Computed values

Compound; Symmetry; Case; Method; Remark; Result
Ti3CN2; C2/m; neutral Ti vacancy (site 2 of 4), 36-atom cell, from the pure elements; r²SCAN; -; formation energy E_f 4.72 eV
Re2C; P63/mmc, hexagonal; silver-on-rhenium substitution (Ag_Re), substituted fraction x = 1/16; RPBE; -; density of states within about 0.4 eV of the Fermi energy 0.359 states/eV per atom
LiMnAs; P4/nmm, tetragonal; neutral antisite manganese on the arsenic sublattice (Mn_As), periodic cell with 24 atoms; GGA-PBEsol; -; "density of states within about 0.4 eV of the Fermi energy 0.491 states/eV per atom; net magnetic moment of the simulation cell (spin only) 0.003 μB; largest local spin magnetic moment μ_spin 3.451 μB"
W2Mo5; R-3m; (0001) surface, 6.3 Å film; GGA-PBEsol; -; electron work function 3.99 eV
As2Se3; -; neutral antisite selenium on the arsenic sublattice (Se_As) (6-fold site) in a sheet, supercell size: 30 atoms, chemical potential limit: Se-rich; r²SCAN; doubtful: it includes the strain energy of another functional's geometry; formation energy E_f 1.42 eV
Cd2HgSTe2; Imm2; (010) surface, 8.9 Å film; r2SCAN+rVV10; -; electron affinity (EA) 4.52 eV
In(10-11) slab; R-3m, rhombohedral; 14.4 Å slab; RPBE; doubtful; density of states within about 0.2 eV of the Fermi energy 0.564 states/eV per atom
Zr2TiN3; P2/m; Nb substituting for Zr (site 2 of 3), 25% Nb; GGA-PBEsol; -; density of states within about 0.4 eV of the Fermi energy 0.396 states/eV per atom
KLaC2O6; Pmn21, orthorhombic; -; SevenNet-0 (machine-learned potential); without LO-TO splitting; ω_max(Γ) 1524 cm-1
Sc5AlN6(100) slab; C2/m, monoclinic; 6.7 Å slab; GGA-PBE; -; ionisation energy 3.28 eV
K2GeAs2; Ibam; Se substituting for As, 25% Se; GGA-PBEsol; -; "calculated largest gap near EF 0.749 eV; calculated ε(lowest unoccupied) − ε(highest occupied) 0.000 eV"
In3GaP4; Amm2, orthorhombic; titanium-on-indium substitution (Ti_In) (site 2 of 2), substituted fraction x = 1/12; MACE-MPA-0 (machine-learned potential); -; substitutional energy -0.21 eV